## Mo3Si (molybdenum silicide) (Pm-3n), N_{i} migration
DFT-r2SCAN results
remark: not checked against measurements
classical energy barrier to three-dimensional migration (no ZPE): 0.75 eV
ZPE-corrected migration barrier for 3D diffusion: 0.72 eV

## bare rutile SnO2(110), C atom (in C5H7O2; bonded to H and 2 C) of reacted acetylacetone (enol) (split into C5H7O2 (on Sn) and H (on O)), coverage 0.78 per nm²
r2SCAN on r2SCAN+rVV10 geometries results
remark: other products may be lower
Bader charge on C in the ground state: 0.17 e
C Bader charge (core-hole state, incl. hole charge): -1.24 e
number of electrons gained by the adsorbate on core-hole formation from Bader analysis, which overestimates the charge transfer: 0.20

## V2N (vanadium nitride) (P-31m), Ti_{i} migration
DFT-r2SCAN results
remark: not checked against measurements
E_int − E_min, with E_int for the true interstitial and E_min for the lowest-energy form, on a host site: 0.91 eV

## pristine (10-10) facet of β-phase Si3N4, surface N atom (bonded to 2 Si, and to Zn of the adsorbate; level with the adsorbate-free surface's top heavy atom; one of 2 alike) beside intact adsorbed ZnEt2, adsorbed at an areal density of 0.76/nm²
PBEsol ΔSCF on r2SCAN+rVV10 geometries results
remark: its lab check passed, but had no case like this; at best metastable, as a reacted form is lower
N 1s core-level binding energy (CLBE, from the surface's pre-adsorption vacuum level, aligned to one measured peak): 401.72 eV
E_B(N 1s) − E_B(substrate N 1s): -1.94 eV

## formation of IrO(CH2CHCH2)(CO)2 and N2 from Ir(CH2CHCH2)(CO)2 and N2O by gas-phase O-atom transfer
ωB97X-D3(BJ) results
Ir-O distance (new bond, first product): 1.74 angstrom
Mayer bond order of the new Ir-O bond in the first product: 1.71
first product's Hirshfeld charge on iridium: 0.30 e

## Ge, complex formed by Bi at a substitutional site and Si at a substitutional site (BiGe–SiGe), at the measured lattice, charge +1, atom: Ge with 3 Ge at 2.44 Å and 1 Bi at 2.69 Å, 2.7 Å from the defect
PBEsol ΔSCF on r2SCAN geometries results
remark: such values missed their lab check; one k-point can split like atoms by about 0.3 eV
Ge 2p core-level shift relative to the perfect crystal: 0.33 eV

## amorphous In-Ga-Zn oxide (In:Ga:Zn = 4:1:1), O atom (neighbours Ga at 1.85 Å (which has 4 O), In at 2.02 Å (5 O), In at 2.09 Å (5 O)), defect-free, quenched sample 6, rearranged to a lower form, 1 eV broadening, energy scale calibrated to ZnO's measured peak
r2SCAN with half a core hole results
remark: such values missed their lab check; a learned potential made the glass
O K-edge XANES onset energy at σ = 0.25 Mb: 531.78 eV
center of gravity of the O K-edge absorption from 528 to 548 eV: 538.91 eV
energy of the 1st of 4 peaks in the oxygen K-edge X-ray absorption spectrum: 534.5 eV
O K-edge absorption peak energy (2nd of 4 peaks): 537.6 eV
oxygen K-edge NEXAFS peak position (3rd peak out of 4): 539.8 eV
O K-edge XAS peak position (4th of 4 peaks): 545.3 eV

## Nb at the Σ3 (111)[1-10] symmetric tilt grain boundary in fcc Cu, one solute atom per 0.66 nm²
DFT-PBEsol results
remark: only its sign in r2SCAN was checked against measurements
solute-induced change in the work of separation per solute atom in the Rice-Wang model, lowest-energy site on either fracture surface (negative = embrittling): -0.04 eV

## GaN(0001) with 3 F per 4 outermost Ga atoms, ligand transfer F* + Si(CH3)4 → CH3* + SiF(CH3)3, which hands CH3 to a top Ga atom (originally bonded to 3 N and 3 F), simulation cell with a 1.40 nm² cross-section parallel to the surface
r2SCAN+rVV10 results
remark: this method missed its lab check on barriers; a higher saddle may lie on the way; the polar slab has an unscreened field
energy barrier from the adsorbed state: 0.61 eV
relative energy of the transition state, with the separated reactants as zero: -0.52 eV
reverse activation barrier relative to the adsorbed products: 1.16 eV

## oxygen vacancy with incorporated sulfur near the interface between amorphous La2O3 and the amorphous SiO2 beneath it, d_int = 1.8 Å (in a-La2O3, from interface #1)
DFT-HSE06 results
remark: one site in one model; a metastable level; the defect moves or rebonds away from this site; includes a wider rearrangement of the stack; its depth differs with its charge; this method missed its lab check
(+1/0) charge transition level above the VBM of amorphous La2O3: 1.43 eV

## reactant complex of the gas-phase ligand exchange Ti(N(CH3)2)3Cp + Al(CH3)3 → Ti(N(CH3)2)2(CH3)Cp + Al(N(CH3)2)(CH3)2, multiplicity = 1
ωB97M-V//ωB97X-D3(BJ) results
remark: not checked against measurements
H_rel (298 K, separated reactants as zero): -93.7 kJ mol⁻¹

## AlHI2 adsorbed on Al-terminated D023-ZrAl3(110)
RPBE//rev-vdW-DF2 results
remark: the same calculation in rev-vdW-DF2 missed its lab check
adsorption energy, with more negative values meaning stronger binding: -1.77 eV
formation energy with Al(s), HI(g) and H2(g) as reference states: -3.22 eV

## threefold-coordinated Si with two C and one O neighbours near the SiO2/3C-SiC(001) interface, 0.8 Å into the 3C-SiC from interface 1, total charge +1, reaction: Si-H + H in a bond of the channel → bare Si + H2
HISS results
remark: one path at one site in one model; the bonds that change differ from those named; an end point may not be fully relaxed; the same calculation in HSE06 missed its lab check
energy of the initial state relative to the neutral dangling bond alone, H2 in the gas and a hole at the valence edge of 3C-SiC: -2.35 eV
energy of the final state relative to the neutral dangling bond alone, H2 in the gas and a hole at the valence edge of 3C-SiC: -1.94 eV

## NH3-promoted aqueous-phase hydrolysis of the Si-N linkage in the Si(CH3)3-NHSiH3 cluster representing SiCN, microsolvated by 3 extra waters, 1 mol/L etchant, associative route
ωB97M-V/C-PCM//B3LYP-D4 results
remark: this method missed its lab check
Gibbs free energy of the reactant complex relative to the separated reactants at 25 °C: 35.5 kJ mol⁻¹
Gibbs energy of activation Δ‡G for TS1 measured from the isolated reactants (formation of the Si-O bond, 25 °C): 127.2 kJ mol⁻¹
Gibbs energy of the addition intermediate at 25 °C measured from the isolated reactants: 118.5 kJ mol⁻¹
G_rel of the product complex (25 °C, reference: infinitely separated reactants): -2.5 kJ mol⁻¹

## AlN (aluminum nitride), complex formed by a substitutional Ge impurity at the Al site and a substitutional Mg impurity at the Al site (GeAl–MgAl), net charge +1, electron spin 1/2, roughly Cs local symmetry
r2SCAN on HSE06 geometries results
total aluminum spin population: -0.01 electrons
total germanium spin population: 0.00 electrons
total magnesium spin population: 0.02 electrons
total nitrogen spin population: 0.98 electrons

## reaction Ir(EtCp)(cod)* → Ir(cyclo[C(CH2CH2)CHCHCHCH])(cod)* + H* on Ir(100), cod: 1,5-cyclooctadiene
optB88-vdW//rev-vdW-DF2 results
remark: this method puts whole depositions too far uphill; an adsorbate's ring lies on the surface, and has nearly left its metal
ΔE_r (each adsorbed species calculated separately): -3.16 eV

## cubic diamond (C), Si–vacancy pair (SiC–VC), net spin moment: 1 μB for charge +1, 2 μB for charge 0
HISS results
remark: such values missed their lab check
Franck–Condon energy E_FC in final charge state +1, from the ground-state geometry of initial charge state 0: 0.11 eV
Huang-Rhys parameter for charge state +1, from the relaxed geometry of charge state 0: 1.7
1D effective phonon energy ħΩ, charge +1, +1/0 CCD: 64 meV
Franck–Condon energy E_FC in final charge state 0, from the ground-state geometry of initial charge state +1: 0.15 eV
Huang-Rhys parameter for charge state 0, from the relaxed geometry of charge state +1: 2.0
1D effective phonon energy ħΩ, charge 0, +1/0 CCD: 75 meV

## gaseous Ru(NH2)(hfac)(CO)2, name: amidodicarbonyl(hexafluoroacetylacetonato)ruthenium
PBE0-D3(BJ)//ωB97X-D3(BJ) results
remark: not checked against measurements
vertical IP: 8.50 eV
adiabatic ionisation energy: 7.89 eV
EA (vertical): 1.44 eV
adiabatic electron affinity E_ea: 2.00 eV
VDE (anion): 3.28 eV

## amorphous In-Ga-Zn-O (In:Ga:Zn = 1:3:6), O atom (bonded to 2 Ga and 1 Zn; 3.96 Å from the defect) (the higher in coupling of 2 such) at interstitial H (charge -1; as a hydroxyl; nearest metals Ga at 2.5 Å, Zn at 2.5 Å, In at 3.0 Å, In at 3.0 Å and Ga at 3.0 Å)
LAK on r2SCAN geometries results
remark: such values missed their lab check; a learned potential made the glass; it may ionize in a larger cell; metals trap two of the electrons, and in HSE06 such forms are almost never as stable as charge +1
¹⁷O quadrupolar coupling constant C_Q: 5.06 MHz

## gas-phase TS for protolytic formation of IrF4I2 from IrF5I and HI with release of HF, quartet path, step 2 of 2
ωB97X-D3(BJ) results
interatomic distance R(Ir-F) for the bond cleaved during the reaction: 2.66 angstrom
MBO(Ir–F) for the bond broken during the reaction: 0.14
interatomic distance R(H-I) for the bond cleaved during the reaction: 4.19 angstrom
MBO(H–I) for the bond broken during the reaction: 0.00
Ir-I bond distance (bond that forms during the reaction): 3.55 angstrom
Mayer bond order of the Ir–I bond formed in the reaction: 0.12

## amorphous GaZnO_x (Ga/Zn = 2/1), Ga atom (bonded to 5 O at 1.86 to 2.09 Å), defect-free, melt-quenched sample 3
HSE06 on r2SCAN geometries results
remark: such values missed their lab check; a learned potential made the glass
⁷¹Ga quadrupolar coupling constant C_Q: -11.3 MHz

## Nb atom occupying an W site in amorphous W64B20N16, averaged over sites
DFT-r2SCAN results
remark: not checked against measurements; a learned potential made the glass; sites were chosen for an easy hop of the host's atom
dopant–vacancy pair binding energy, adjacent W vacancy, positive if attractive: 0.46 eV
vacancy exchange barrier with a neighboring W vacancy: 0.53 eV
vacancy-assisted diffusion activation energy measured from the W self-diffusion value (difference of migration barriers, less the binding to the vacancy): -0.81 eV

## β-Ga2O3 (C2/m), complex formed by a substitutional Li impurity at the Ga site and a substitutional Si impurity at the Ga site (LiGa–SiGa), charge +1, spin 1, on the Ga site with 4 O at a mean 1.84 Å and the Ga site with 4 O at a mean 1.84 Å, about C1 symmetry, nucleus: O with 1 Li at 1.97 Å and 2 Ga at 2.00 to 2.03 Å, with the most spin
DFT-HSE06 results
N_p↑ − N_p↓ in the atom's PAW sphere: 0.729 electrons

## surface reaction MoI2* + H* → MoI* + HI* on the Si-terminated Mo5Si3(110) surface
optB88-vdW//rev-vdW-DF2 results
remark: the same calculation in rev-vdW-DF2 missed its lab check; the path's real top is probably higher; only an estimate, as no saddle converged
ΔE‡ from the separately adsorbed reactants: 2.71 eV